Simulation summary

* trigonal Bi₄As₂S₃ in P3̄m1, trigonal, lithium interstitial: the study of a defect (r2SCAN+rVV10, against HSE06's band edges) formation energy of the defect with the Fermi level at mid-gap, under growth conditions that favour it 0.01 eV, interstitial E_f at E_F = E_g/2 (elemental chemical potential) -1.98 eV
* Rh2Bi3 in P63/mmc, (10-10) surface: r2SCAN work function Φ 4.12 eV
* rutile (titania): r2SCAN depth of the electron polaron state below the conduction band minimum 0.71 eV, self-trapping energy E_ST for electrons 0.10 eV, self-trapping energy E_ST of an electron polaron on a metal or metalloid atom 0.10 eV
* monoclinic HfGa₂₄Ge₅O₄₈ in P2/m, monoclinic: r2SCANh net spin moment 0.00 μB/atom
* LuAgGa2 in Cmcm: r2SCAN mass per unit volume 9.42 g/cm^3, crystal binding energy relative to isolated atoms 3.66 eV/atom, density of states at the Fermi level 0.339 per eV per atom
* Ni3Rh2 in R-3m: r2SCAN largest site-resolved magnetic moment 1.01 μB, saturation magnetisation μ_0M_s 0.74 T, magnitude of the spin polarisation P at the Fermi energy 60 %, energy advantage of parallel spin alignment over the best alternative arrangement 29 meV per magnetic atom
* In3SbSe2 in I4/mmm, (211) surface: r2SCAN+rVV10 work function Φ 4.40 eV
* tetragonal V₁₆Ti₇LuO₃₂ in I4̄2m, tetragonal: r2SCAN+U bulk elastic modulus 179 GPa
* orthorhombic GaNbGe in Cmcm, orthorhombic, (010) face: r2SCAN+rVV10 E_surf 1.42 J/m²
* luzonite-type Ga₃InP₄ in P4̄3m, cubic: r2SCAN+rVV10 net spin moment 0.00 μB/atom
* Ga2SnTe4 in I-4: r2SCAN+rVV10 net spin moment 0.00 μB/atom
* cubic BiAl₈As₇ in F4̄3m, cubic, (111) face: r2SCAN+rVV10 (remark: may be polar) E_surf 1.20 J/m²